Simulation summary

DFT-r2SCAN run on FeGaO3 [P63/mmc] finished: formation energy = -1.8 eV/atom
r²SCAN+D3(BJ) run on C6H7ClO3 [No. 1] finished: formation energy = -0.3 eV/atom
DFT-PBEsol run on CaAs [F-43m] finished: density of states within about 0.2 eV of the Fermi level = 3.720 states/eV per atom, mean Fermi velocity = 0.740 10⁵ m/s, energy relative to the P-62m structure = 906.4 meV/atom
DFT-r2SCAN run on indium monoselenide [No. 139], (001) plane strained biaxially by -0.5% finished: density of states within about 0.2 eV of the Fermi level = 0.070 states/eV per atom, energy relative to the unstrained cell = 0.533 meV/atom, mean in-plane stress, positive in tension = -0.586 GPa
DFT-PBEsol run on Bi2CaS4 [No. 97] (remark: doubtful: the gap is so narrow that the bands may be inverted) finished: hole mass (harmonic mean over directions) = 0.821 m_e
DFT-r2SCAN run on GaNi2Ru [No. 123] finished: density of states within about 0.2 eV of the Fermi level = 0.685 states/eV per atom, mean Fermi velocity = 3.432 10⁵ m/s, spin polarisation near the Fermi level = -26.34 %, largest spin moment on one atom = 1.060 μB
DFT-PBEsol run on AgNiCo8 [No. 156] finished: formation energy = 0.1 eV/atom
PET-OMat-S (machine-learned potential) run on Ca2H3Br [No. 164], uniaxial strain ε = +1.6% along [0001] finished: energy relative to the unstrained cell = 1.037 meV/atom, uniaxial stress, positive in tension = 1.391 GPa
DFT-HSE06 run on NiTaGe [No. 189] (remark: doubtful: it includes the strain energy of another functional's geometry) finished: formation energy = -0.4 eV/atom
DFT-PBEsol run on CaO6I2 [C2/c] finished: computed band gap = 3.2 eV
DFT-PBEsol run on SnGe14Si [R3m] finished: formation energy = 0.0 eV/atom
DFT-PBEsol run on Sn3Pd4Hf [No. 166], lattice parameters set to HfPd4Al3 values finished: reflectance at 589 nm = 56.14 %, refractive index at 589 nm = 3.798, extinction coefficient at 589 nm = 3.409, refractive index at 193 nm = 2.232, extinction coefficient at 193 nm = 2.113